Simulation summary

r2SCAN+rVV10 predicts that Li2Mg5Ge2Te8 in P-3m1 has an energy above the convex hull of competing phases of 61 meV/atom.

r2SCAN+rVV10 predicts that Li₂CsBAs₂ in I4/mmm, #139 has an energy above the convex hull of competing phases of 101 meV/atom.

r²SCAN predicts that Tc₃MoZrSc in R3m, #160 has an energy above the convex hull of competing phases of 25 meV/atom and a total density of states (TDOS) at EF of 0.84 per eV per atom.

r²SCAN gives SnIn₂Na in P4/mmm, #123 an energy above the convex hull of competing phases of 88 meV/atom.

r²SCAN gives GaCuPtPd in P4/nmm, #129 an energy above the convex hull of competing phases of -5 meV/atom and a total density of states (TDOS) at EF of 0.23 per eV per atom.

r²SCAN gives NbTi₄C₄N in R3̄m, #166 an energy above the convex hull of competing phases of 12 meV/atom and a total density of states (TDOS) at EF of 0.27 per eV per atom.

r²SCAN predicts that SnCaCs₂O₄ in P2₁/m, #11 has an energy above the convex hull of competing phases of 32 meV/atom.

r2SCAN+rVV10 gives Al₂HgTe₄ in P4̄2m, #111 an energy above the convex hull of competing phases of 16 meV/atom.

r2SCAN+rVV10 gives InSiHSe₄ in P2, #3 an energy above the convex hull of competing phases of 107 meV/atom.

r²SCAN gives Ta₂InTbO₈ in P2, #3 an energy above the convex hull of competing phases of 24 meV/atom.

r²SCAN gives KNaRhH5 in Pmm2 an energy above the convex hull of competing phases of 39 meV/atom.

r²SCAN gives V₂PbO₆ in P3̄, #147 an energy above the convex hull of competing phases of 1 meV/atom.

r²SCAN gives Rh4Zn2TlSn in P4/mmm an energy above the convex hull of competing phases of 41 meV/atom and a total density of states (TDOS) at EF of 0.17 per eV per atom.

r²SCAN predicts that Co₂Th₂Ca in R3̄m, #166 has an energy above the convex hull of competing phases of 124 meV/atom.

r2SCAN+rVV10 predicts that NaAgAs2Te4 in C2/m has an energy above the convex hull of competing phases of 42 meV/atom.

r²SCAN gives AlCdSbTe in Pmn2₁, #31 an energy above the convex hull of competing phases of 8 meV/atom.